1. 3C-SiC (F-43m), Ga on C's site: DD-RSH-CAM nearest-neighbour Ga–Si distance, charge state +3 2.26 Å, displacement of Ga from the lattice site in charge state +3 0.13 Å, nearest-neighbour Ga–Si distance, charge state +2 2.27 Å, displacement of Ga from the lattice site in charge state +2 0.00 Å, nearest-neighbour Ga–Si distance, charge state +1 2.19 Å, displacement of Ga from the lattice site in charge state +1 0.06 Å